Simulation summary

Task: estimate the r²SCAN+rVV10 result for CrSn3P4 [C2/m].
Answer: total magnetic moment per atom 0.00 Bohr magnetons per atom

Q: What does r²SCAN+rVV10 give for Zr2SnO6 [P-3m1, no. 164]?
A: The total magnetic moment per atom is 0.00 Bohr magnetons per atom.

Task: estimate the r²SCAN result for Pt2FeAl [I4/mmm, no. 139].
Answer: total magnetic moment per atom 0.85 Bohr magnetons per atom

Q: What does r²SCAN give for Cu6In [R-3, no. 148]?
A: The total magnetic moment per atom is 0.00 Bohr magnetons per atom.

Q: What does r²SCAN give for Al2Se3 [R-3c, no. 167]?
A: The total magnetic moment per atom is 0.00 Bohr magnetons per atom.

Task: estimate the r²SCAN result for Sr2SbF [P4_2/mmc, no. 131].
Answer: total magnetic moment per atom 0.00 Bohr magnetons per atom

Task: estimate the r²SCAN+U+rVV10 result for MnGeTeO6 [P2_1/c, no. 14].
Answer: total magnetic moment per atom 0.00 Bohr magnetons per atom

Task: estimate the r²SCAN+rVV10 result for BiSi2Se6 [P21/c].
Answer: total magnetic moment per atom 0.00 Bohr magnetons per atom

Task: estimate the r²SCAN result for TiPtCu2 [Cm, no. 8].
Answer: total magnetic moment per atom 0.00 Bohr magnetons per atom

Q: What does r²SCAN give for ScCrCAs [P6_3mc, no. 186]?
A: The total magnetic moment per atom is 0.00 Bohr magnetons per atom.

Q: What does HSEsol give for Cs4Sb2IBr2Cl9 [P4/mmm, no. 123]?
A: The total magnetic moment per atom is 0.00 Bohr magnetons per atom.

Q: What does r²SCAN give for Zr2NbMoN4 [Pmn2_1, no. 31]?
A: The total magnetic moment per atom is 0.00 Bohr magnetons per atom.